[rev-vdW-DF2] HfSnTe2 (P4mm) (remark: doubtful: the cell and its end members may not have kept one structure): mixing enthalpy with respect to P4/nmm HfTe and P4/nmm SnTe = 283.6 meV/atom